1. an O vacancy with added 2 H near the interface of SiO2 on the polar faces of 4H-SiC, 5.0 Å into the amorphous SiO2 from interface 1, the Si face, (0001), of 4H-SiC against SiO2: hybrid DFT (HSE06) (remark: one site in one model; shallow levels aren't counted) energetically favored charge state across the whole 4H-SiC bandgap 0.00 e
2. a-Si4O5N2, one NH3 molecule, at one cell's bottleneck, in a ring of 7 Si, 3 N and 4 O atoms, centred 1.95 Å from the nearest atom of the undisturbed glass, closest contact H to O 2.32 Å: r²SCAN on r²SCAN+rVV10 geometries (remark: not checked against measurements; a learned potential made the glass) activation energy of permeability (peak of the lowest-barrier path across the glass, gas-phase reference) 0.87 eV, activation energy for diffusion, from the most stable site to the top of the easiest path through the glass 2.61 eV
3. vacancy-compensated 12.5 cation% La-doped HfO2 in the polar Pca21 structure (3.12% of O sites vacant, layer-by-layer dopant filling of adjoining cation planes stacked along a), polarization flipped uniformly in a stress-free Hf28La4O62 cell, polar layers and nonpolar spacers trading roles: DFT (r2SCAN) (remark: not checked against measurements) ferroelectric switching energy barrier 70.7 meV per formula unit, end-point energy difference of the switching path (final minus initial) at fixed dopant arrangement 45.9 meV per formula unit, spontaneous polarisation along c, taken as half the switched charge 42.4 μC/cm2
4. wurtzite aluminium nitride (P63mc), complex of a substitutional Zr impurity at the Al site and a missing Al atom (Zr_{Al}–v_{Al}), charge +1, spin 3/2, about Cs symmetry, nucleus: Zr with 5 N at 1.96 to 2.93 Å, part of the defect, 4.45 Å from the atom with the most spin: PBEsol on HSE06 geometries (remark: the ground state is unsure; the isotropic part is numerically unsure by about 3 MHz; the isotropic part lacks core polarization) ⁹¹Zr isotropic hyperfine coupling constant 1.83 MHz
5. gaseous Mn(OH)(Me-amd), name: (N,N'-dimethylacetamidinato)(hydroxo)manganese: binary-encounter-Bethe (BEB) theory on G0W0 levels//ωB97X-D3(BJ) (remark: not checked against measurements) total ionisation cross section σ_ion for 8 eV electrons 0.0110 Å², total ionisation cross section σ_ion for 10 eV electrons 0.445 Å², total ionisation cross section σ_ion for 12 eV electrons 1.34 Å², total ionisation cross section σ_ion for 15 eV electrons 3.32 Å², total ionisation cross section σ_ion for 20 eV electrons 7.79 Å², total ionisation cross section σ_ion for 30 eV electrons 14.3 Å²
6. MgO (magnesia) (Fm-3m), complex of a substitutional B impurity at the Mg site and a substitutional Ga impurity at the Mg site (B_{Mg}–Ga_{Mg}), charge state 0, Cs symmetry: PBEsol at r²SCAN's lattice average distance between the defect B atom and 2 neighboring O atoms 1.384 angstrom
7. Ru(0001), with a quarter layer of O in hcp hollows (2×2), C atom (bonded to 3 H and Pt; C-Pt 2.12 Å) of intact adsorbed Pt(MeCp)Me3, coverage 0.99 per nm²: r²SCAN+rVV10 (remark: partly dissociated, with a bond stretched by over 18%) carbon–hydrogen bond length 1.09 angstrom, height relative to the topmost heavy atom of the surface before adsorption 3.1 angstrom
8. C-type Sc2O3, Na on Sc's site, on the 8a site with 6 O neighbours at a mean 2.12 Å: r²SCAN with HSE06 band edges (remark: the carriers may be the host's own; a charge may not be stable; a further charge may be stable) most positive thermodynamically stable charge state 2 e